First-principles data

## Y₃Mg₃CuAgAu (#174)
r²SCAN results
volume per atom: 22.5 Å³/atom